Compound & Space group & Theory & Result & observed \\
\hline
CaVNiP2 & I-4m2 & r2SCAN + SOC & orbital moment μ$_{L}$ of V for spins parallel to the c axis -0.006 Bohr magnetons; orbital moment μ$_{L}$ of Ni for spins parallel to the c axis 0.010 Bohr magnetons; m$_{L}$(V) with spins along the a direction -0.010 Bohr magnetons; m$_{L}$(Ni) with spins along the a direction 0.006 Bohr magnetons & - \\
hafnium nickel silicide (HfNi$_{2}$Si$_{3}$) & I4/mmm & r2SCAN & principal EFG component V$_{zz}$ at the Hf site 3.83 ×10²¹ V/m²; (V$_{xx}$ − V$_{yy}$)/V$_{zz}$ at the Hf site 0.00; magnitude of the Hf quadrupole coupling constant 312 MHz; highest pure quadrupole resonance frequency of hafnium 66.9 MHz & - \\
RaSrBiFeO6 & F-43m & r2SCAN+U & computed band-gap energy 0.46 eV & - \\
lanthanum aluminum nitride (La$_{6}$Al$_{2}$N) & Fm$\bar{3}$m & r2SCAN & minimum lanthanum–nitrogen bond distance d$_{min}$ 2.47 Å; minimum lanthanum–aluminum bond distance d$_{min}$ 3.58 Å & - \\
intermetallic Ba$_{3}$LaAg$_{4}$ & Pm & r2SCAN & elastic stiffness constant C$_{11}$ 33.1 GPa; elastic stiffness constant C$_{12}$ 27.9 GPa; elastic stiffness constant C$_{13}$ 16.9 GPa; elastic stiffness constant C$_{22}$ 43.1 GPa; elastic stiffness constant C$_{23}$ 27.0 GPa; elastic stiffness constant C$_{33}$ 39.9 GPa & - \\
intermetallic Sn$_{5}$Bi & P6/mmm & r2SCAN & mean Bader charge on tin atoms 0.02 e; mean Bader charge on bismuth atoms -0.12 e & - \\
NaUS3 & P21/m & r2SCAN+rVV10 shifted to the HSE06 gap & refractive index at 589 nm at 39° to the c axis 2.31; refractive index at 589 nm nearly normal to the ac plane 2.69; index of refraction at 589 nm along a principal axis tilted 49° from a 2.74 & - \\
VNi6Zn & P4/mmm & r2SCAN & absorption cross section per unit volume of a small sphere in water from 400 to 700 nm 10 μm²/μm³; absorption cross section per unit volume of a small sphere in water from 700 to 1350 nm 2.1 μm²/μm³ & - \\
lithium tellurite (Li$_{2}$TeO$_{3}$) & P$\bar{1}$ & r2SCAN + SOC & valence-band spin splitting 0.00 meV; α (VB spin splitting) 0.00 eV Å; conduction-band spin splitting 0.00 meV; conduction-band spin-splitting coefficient α 0.00 eV Å & - \\
barium zirconium oxide (BaZrO$_{3}$) & I4/mcm & GW (G0W0 from r2SCAN) & computed band-gap energy 5.20 eV & BaZrO3 (cubic perovskite, Pm-3m): band gap 5.3 eV \\
intermetallic Sr$_{3}$InAlSn$_{2}$ & Imm2 & r2SCAN & minimum indium–aluminum bond distance d$_{min}$ 2.62 Å; minimum aluminum–tin bond distance d$_{min}$ 2.73 Å; minimum indium–tin bond distance d$_{min}$ 2.85 Å; minimum strontium–aluminum bond distance d$_{min}$ 3.43 Å; minimum strontium–tin bond distance d$_{min}$ 3.46 Å; minimum strontium–indium bond distance d$_{min}$ 3.51 Å & - \\
Y3ScAu2 & Pmc21 & r2SCAN & lightness (L*) 76; a* coordinate in CIELAB color space 0.00; colour coordinate b* 7; colour coordinate C* (CIELAB) 7 & - \\